DFT results

AM05 predicts that InAl3PSb3 (R3m) (-3% uniaxial strain along [11-20], other dimensions held) has an energy relative to the unstrained cell of 8.327 meV/atom and a uniaxial stress, positive in tension of -3.185 GPa. PBEsol predicts that atokite (Pd₃Sn) (+1% biaxial strain in the (110) plane) has an energy relative to the unstrained cell of 2.482 meV/atom and a mean in-plane stress, positive in tension of 2.633 GPa.